{"compound": "gaseous Rh(allyl)(CO)2", "system": "name: (allyl)dicarbonylrhodium", "method": "ωB97M-V//ωB97X-D3(BJ)", "Rh 4d share of the orbital emptied by vertical ionization [%]": 83, "Rh 5s share of the orbital emptied by vertical ionization [%]": 10, "C 2p share of the orbital emptied by vertical ionization [%]": 5, "root-mean-square radius of the orbital emptied by vertical ionization [Å]": 1.2}
{"compound": "gaseous Rh(CO)(NH3)", "system": "name: ammine(carbonyl)rhodium", "method": "ωB97M-V//ωB97X-D3(BJ)", "Rh 4d share of the orbital emptied by vertical ionization [%]": 54, "Rh 5s share of the orbital emptied by vertical ionization [%]": 39, "root-mean-square radius of the orbital emptied by vertical ionization [Å]": 1.5}
{"compound": "gaseous Rh(acac)(cod)", "system": "name: (acetylacetonato)(1,5-cyclooctadiene)rhodium", "method": "ωB97M-V//ωB97X-D3(BJ)", "Rh 4d share of the orbital emptied by vertical ionization [%]": 85, "Rh 5s share of the orbital emptied by vertical ionization [%]": 5, "O 2p share of the orbital emptied by vertical ionization [%]": 4, "root-mean-square radius of the orbital emptied by vertical ionization [Å]": 1.2}
{"compound": "gaseous Rh(hfac)(CO)", "system": "name: carbonyl(hexafluoroacetylacetonato)rhodium", "method": "ωB97M-V//ωB97X-D3(BJ)", "Rh 4d share of the orbital emptied by vertical ionization [%]": 85, "Rh 5s share of the orbital emptied by vertical ionization [%]": 8, "O 2p share of the orbital emptied by vertical ionization [%]": 4, "root-mean-square radius of the orbital emptied by vertical ionization [Å]": 1.2}